- Sr2RhPdBi2 (space group Ibam, No. 72): r2SCAN+rVV10 ΔEf -0.65 eV atom⁻¹
- Ba2Pd6AgB (space group R-3m, No. 166): r2SCAN ΔEf -0.47 eV atom⁻¹
- Cu5Au2 (space group C2/m): r2SCAN ΔEf -0.03 eV atom⁻¹
- Y10Sn3Sb3 (space group P-62m, No. 189): r2SCAN ΔEf -0.98 eV atom⁻¹
- GeSi (space group Pmma, No. 51): r2SCAN ΔEf 0.01 eV atom⁻¹
- Tm2NCl3 (space group C2/m, No. 12): r2SCAN+rVV10 ΔEf -2.55 eV atom⁻¹
- C6H6Cl3N3O2 (space group P2_1/c, No. 14): r2SCAN+rVV10 ΔEf -0.34 eV atom⁻¹
- MgMn5S8 (space group I-4m2, No. 119): r2SCAN ΔEf -1.01 eV atom⁻¹
- Rb2HfI4Br2 (space group I4/mmm): r2SCAN+rVV10 ΔEf -1.54 eV atom⁻¹
- CsTlRuCl6 (space group P312, No. 149): r2SCAN+rVV10 ΔEf -1.23 eV atom⁻¹
- HfAlGe (space group Cmcm, No. 63): r2SCAN ΔEf -0.46 eV atom⁻¹
- La3CoRu (space group P21/m): r2SCAN ΔEf -0.14 eV atom⁻¹
- CuV2(NH3)2O6 (space group P2/c, No. 13): r2SCAN+U ΔEf -1.28 eV atom⁻¹
- Ti2PtAuAl2 (space group P-6m2): r2SCAN ΔEf -0.77 eV atom⁻¹
- BaZn9Al4 (space group I4/mcm): r2SCAN ΔEf -0.15 eV atom⁻¹
- Hf5FeSb3 (space group P-62m): r2SCAN ΔEf -0.48 eV atom⁻¹
- CaTa2Al4 (space group I4/mmm, No. 139): r2SCAN ΔEf -0.27 eV atom⁻¹
- Zr3Ti3Au2 (space group Pmm2, No. 25): r2SCAN ΔEf -0.34 eV atom⁻¹
- PrMoO4Br (space group P-1, No. 2): r2SCAN ΔEf -2.62 eV atom⁻¹
- Y2Re3Al (space group P6_3/mmc, No. 194): r2SCAN ΔEf -0.33 eV atom⁻¹
- BaCu2Se2 (space group P-3m1, No. 164): r2SCAN ΔEf -0.96 eV atom⁻¹
- GdYH2I4 (space group P-6m2, No. 187): r2SCAN+rVV10 ΔEf -1.39 eV atom⁻¹
- Y5Co2Sb (space group Fmmm, No. 69): r2SCAN ΔEf -0.40 eV atom⁻¹
- Hf3FeRh2GaAl2 (space group Imm2): r2SCAN ΔEf -0.70 eV atom⁻¹